First-principles data

Task: estimate the HSE06 ΔSCF on r2SCAN+rVV10 geometries result for a Cl atom (bonded to In; accepting an H bond from O; one of 2 alike) of intact adsorbed InCl3 on amorphous InGaZnO4 with a surface OH density of 6.9 nm⁻² (surface coverage 0.86 nm⁻²) (remark: not checked against measurements; one small patch, and a learned potential made the glass; the surface is metastable, as it has a lower form; partly dissociated, with a bond stretched by over 18%; a bond of the surface opens).
Answer: core-level Cl 2p3/2 binding-energy shift (relative to Cl bonded to In in gaseous InCl3) -2.26 eV

Task: estimate the r2SCAN ΔSCF on r2SCAN+rVV10 geometries result for a Cl atom (in BCl3HHfO2; bonded to Hf; one of 3 alike) of the adsorbed product of the step B-O-H* + HfCl4 → B-O-HfCl3* + HCl (earlier: BCl3 binds at O-H and loses Cl as HCl, then H2O replaces the grafted group's Cl with OH, releasing HCl (twice)) on α-cristobalite SiO2(101) slab with single (Q3) silanols at a coverage of 4.9 nm⁻² (surface coverage 0.61 nm⁻²) (remark: not checked against measurements; the product may have lower forms).
Answer: core-level Cl 2p3/2 binding-energy shift (relative to Cl bonded to Hf in gaseous HfCl4) -1.69 eV, initial-state part of the Cl 2p3/2 shift (relative to Cl bonded to Hf in gaseous HfCl4) -1.15 eV and final-state (screening) part of the Cl 2p3/2 shift (relative to Cl bonded to Hf in gaseous HfCl4) -0.54 eV

Q: What does r2SCAN ΔSCF on r2SCAN+rVV10 geometries give for a Cl atom (bonded to Si of the surface) of reacted ClF3 (split into Cl (on Si) and 3 × F (on Si)) on silicon (100) surface (2×1) whose dimers each carry one hydrogen atom and one NH2 group, with all the groups on the same side of the row (surface coverage 0.85 nm⁻²) (remark: not checked against measurements; other products may be lower)?
A: The core-level Cl 2p3/2 binding-energy shift (relative to Cl bonded to 3 F in gaseous ClF3) is -8.66 eV, the initial-state part of the Cl 2p3/2 shift (relative to Cl bonded to 3 F in gaseous ClF3) is -6.50 eV and the final-state (screening) part of the Cl 2p3/2 shift (relative to Cl bonded to 3 F in gaseous ClF3) is -2.16 eV.

Task: estimate the RPBE ΔSCF on r2SCAN+rVV10 geometries result for a Cl atom (bonded to 3 Ir of the surface) of reacted SiMeCl3 (split into CH3Cl2Si (on Ir) and Cl (on Ir)) on bare Ir(111) slab (surface coverage 0.98 nm⁻²) (remark: not checked against measurements; other products may be lower).
Answer: core-level Cl 2p3/2 binding-energy shift (relative to Cl bonded to Si in gaseous SiMeCl3, after adding the adsorbate-free surface's work function) -2.00 eV

Task: estimate the RPBE ΔSCF on r2SCAN+rVV10 geometries result for a Cl atom (bonded to Hf, and to 2 Ru of the surface; one of 2 alike) of intact adsorbed HfCp2Cl2 on bare Ru(0001) slab (surface coverage 0.99 nm⁻²) (remark: not checked against measurements; at best metastable, as a reacted form is lower).
Answer: core-level Cl 2p3/2 binding-energy shift (relative to Cl bonded to Hf in gaseous HfCp2Cl2, after adding the adsorbate-free surface's work function) -0.02 eV

Q: What does PBEsol ΔSCF on r2SCAN+rVV10 geometries give for a Cl atom (in Cl3Hf; bonded to Hf; one of 3 alike) of the adsorbed product of the step O-H* + HfCl4 → O-HfCl3* + HCl on O/TiN(111) (1 ML in bulk-continuation N sites, 1/3 of the O present as OH) (surface coverage 1.08 nm⁻²) (remark: not checked against measurements; an idealized termination; the product may have lower forms)?
A: The core-level Cl 2p3/2 binding-energy shift (relative to Cl bonded to Hf in gaseous HfCl4, after adding the adsorbate-free surface's work function) is -4.04 eV.

Q: What does r2SCAN ΔSCF on r2SCAN+rVV10 geometries give for a Cl atom (bonded to 3 Mo of the surface; one of 4 alike) of reacted SnCl4 (split into Sn (on Mo) and 4 × Cl (on Mo)) on bare Mo(110) slab (surface coverage 0.89 nm⁻²) (remark: not checked against measurements; other products may be lower)?
A: The core-level Cl 2p3/2 binding-energy shift (relative to Cl bonded to Sn in gaseous SnCl4, after adding the adsorbate-free surface's work function) is -2.31 eV, the initial-state part of the Cl 2p3/2 shift (relative to Cl bonded to Sn in gaseous SnCl4, after adding the adsorbate-free surface's work function) is 0.55 eV and the final-state (screening) part of the Cl 2p3/2 shift (relative to Cl bonded to Sn in gaseous SnCl4, after adding the adsorbate-free surface's work function) is -2.86 eV.

Task: estimate the PBEsol ΔSCF on r2SCAN+rVV10 geometries result for a Cl atom (bonded to Si; one of 3 alike) of intact adsorbed SiCl4 on clean (0001) face of Al2O3 in the alpha phase (surface coverage 0.73 nm⁻²) (remark: not checked against measurements; at best metastable, as a reacted form is lower).
Answer: core-level Cl 2p3/2 binding-energy shift (relative to Cl bonded to Si in gaseous SiCl4) -0.45 eV

Task: estimate the HSE06 ΔSCF on r2SCAN+rVV10 geometries result for a Cl atom (in ClHSi; bonded to Si) of the adsorbed product of the step N-SiH2Cl* + H → N-SiHCl* + H2 (earlier: SiH2Cl2 binds at N-H and loses Cl as HCl) on NH2/NH-terminated β-Si3N4(0001) with 6.0 NH2 nm⁻² and 6.0 NH nm⁻² (surface coverage 0.67 nm⁻²) (remark: not checked against measurements; the product may have lower forms).
Answer: core-level Cl 2p3/2 binding-energy shift (relative to Cl bonded to Si in gaseous SiH2Cl2) -2.57 eV

Task: estimate the RPBE ΔSCF on r2SCAN+rVV10 geometries result for a Cl atom (bonded to Al and 2 Ru of the surface) of reacted AlCl3 (split into AlCl2 (on Ru) and Cl (on Al and Ru)) on pristine RuAl (110) facet (surface coverage 1.00 nm⁻²) (remark: not checked against measurements; other products may be lower).
Answer: core-level Cl 2p3/2 binding-energy shift (relative to Cl bonded to Al in gaseous AlCl3, after adding the adsorbate-free surface's work function) -2.87 eV